Calculated properties

r2SCAN with HSE06 band edges gives Alᵢ in K₂LiAlH₆ (potassium lithium aluminum hydride) in R3̄m a (1+/3+) defect level above the top of the valence band of 2.29 eV and a (1+/3+) defect level below the bottom of the conduction band of 1.40 eV.